Crystal, Space group, System, Functional, Remark, Result, experimental value
SnTiF₆, "R3̄, #148", -, r2SCAN+U, -, density 3.68 g/cm³; energy above competing phases 40 meV/atom, -
Ni₁₇Ge₄Se₄, "P4mm, #99", -, r2SCAN+rVV10, -, volume 12.7 Å³/atom, -
ZnFe₂TiC₂, "P6₃/mmc, #194", -, DFT (r2SCAN), -, volume 10.5 Å³/atom, -
RuCa₂O₅, "C2/c, #15", -, DFT (r2SCAN), -, formation energy -2.14 eV/atom, -
Si₂Te₃ (silicon telluride), "R3̄, #148", -, rev-vdW-DF2, -, density 4.45 g/cm³; energy above competing phases 7 meV/atom, Si2Te3 (P-31c): density = 4.39 g/cm³
VRuO₄, "Cc, #9", -, r2SCAN+U, -, volume 10.3 Å³/atom, -
LaV₃SiBi, "Pmm2, #25", -, DFT (r2SCAN), -, density 7.04 g/cm³; energy above competing phases 186 meV/atom; cohesive energy 4.74 eV/atom; states at Fermi level 0.58 per eV per atom, -
GeSiS, "P222₁, #17", -, r2SCAN+rVV10, -, volume 23.1 Å³/atom, -
SnInNb₂, "Pmm2, #25", -, DFT (r2SCAN), -, volume 20.5 Å³/atom, -
Ni2O3, Fddd, -, r2SCAN+U, -, density 5.68 g/cm³; energy above competing phases 139 meV/atom, Ni2O3 (phase not stated): density = 4.83 g/cm³
ordered TlSbTe₀.₅S₁.₅, "P1̄, #2", -, "a learned potential, harmonic, on a structure that the potential relaxed and DFT didn't", -, "lowest optical phonon at Γ (negative if imaginary) by a learned potential 10 cm⁻¹; highest phonon at Γ without the LO shift by a learned potential 367 cm⁻¹; lowest phonon among the waves that double the cell (negative if imaginary) by a learned potential 8 cm⁻¹; most imaginary phonon (negative, or 0 if there is none) by a learned potential 0 cm⁻¹; top of the phonon spectrum by a learned potential 373 cm⁻¹; mean phonon frequency by a learned potential 122 cm⁻¹", -
Hf₂Ca₃O₇, "Cmc2₁, #36", (100) surface, DFT (r2SCAN), -, ionization energy 4.88 eV, -
NiTeO₄, "P2₁/c, #14", -, r2SCAN+U, -, lead of the best altermagnetic order over the best other -4.9 meV per magnetic atom, -
LaCoGe2, Cmcm, -, DFT (r2SCAN), -, largest atomic moment 1.05 μB; magnetisation 0.00 T; size of the spin polarisation at Fermi level 0.00 %; lead of parallel spins over the best other order -33 meV per magnetic atom, -
NaCdAs, Pnma, -, DFT (r2SCAN), -, density 5.14 g/cm³; energy above competing phases -99 meV/atom; cohesive energy 2.18 eV/atom, -
dolomite-type SrMgC₂O₆, -, (101̄4) surface, DFT (r2SCAN), -, surface energy 0.50 J/m2, -
Bi₂Sn₃, "R3̄m, #166", -, r2SCAN+rVV10, -, volume 35.9 Å³/atom, -
OsSr₂C₂, "P3̄m1, #164", -, DFT (r2SCAN), -, formation energy -0.05 eV/atom, -
WIrSe₅, "P2₁/m, #11", -, r2SCAN+rVV10, -, density 8.63 g/cm³; energy above competing phases 169 meV/atom; cohesive energy 4.50 eV/atom; states at Fermi level 0.39 per eV per atom, -
Mn₅Nb₄Li₆H₃₀, "C2/m, #12", -, "PBEsol+DMFT at 600 K with a fixed double counting, paramagnetic", -, "paramagnet's gap by DMFT 0.0 eV; mass enhancement by DMFT 1.26; electronic heat capacity coefficient γ by DMFT, per formula unit 26.7 mJ/(mol K²); largest instantaneous local moment along one axis by DMFT 1.70 μB; lasting local moment by DMFT 0.22 μB", -
Mo₄TaCrTe₆, "Pm, #6", "double counting: fixed, bands: r2scan, kelvin: 600", r2SCAN+DMFT at 600 K with a fixed double counting, -, "magnetic ions' share of the states at the poorer edge of the gap by DMFT, taken as 0 if there is no gap or a wide band sets it 0.00 %", -
MoW₂MgN₆, "R3m, #160", -, DFT-PBEsol, -, net magnetic moment 0.00 μB/atom, -
Hf₂NiSrO₆, "P2₁2₁2₁, #19", -, r2SCAN+U, -, formation energy -3.22 eV/atom, -
La₄AsO₂, "P1, #1", -, r2SCAN+rVV10, -, formation energy -2.25 eV/atom, -
Cu₃As (tricopper arsenide), "P6₃/mmc, #194", spin-restricted, r2SCAN+rVV10, -, formation energy 0.10 eV/atom, Cu3As (phase not stated): formation enthalpy = -2.8 kcal/mol (298 K)
GeV₂S₇, "P3̄m1, #164", -, r2SCAN+rVV10, -, density 3.65 g/cm³; energy above competing phases 186 meV/atom; cohesive energy 4.12 eV/atom; states at Fermi level 0.33 per eV per atom, -
Mn2Al13, P-1, -, DFT (r2SCAN), -, volume 15.6 Å³/atom, -
Be₃Mg₂Cs₂F₁₂, "P2₁3, #198", "(100) surface, alternative termination", DFT (r2SCAN), -, surface energy 0.66 J/m2, -
MnFe2, Cmcm, (061) surface, DFT (r2SCAN), perhaps lowered by a distortion, surface energy 1.86 J/m2, -
Nb₂Sn₂O₅, "P2₁, #4", -, r2SCAN+rVV10, -, net magnetic moment 0.00 μB/atom, -
RuMnSi, "P6̄2m, #189", -, DFT (r2SCAN), -, largest atomic moment 3.69 μB; magnetisation 1.17 T; size of the spin polarisation at Fermi level 17 %; lead of parallel spins over the best other order 60 meV per magnetic atom, -
OsAlBa₂O₆, "Fm3̄m, #225", -, DFT (r2SCAN), -, density 7.89 g/cm³; cohesive energy 5.83 eV/atom, -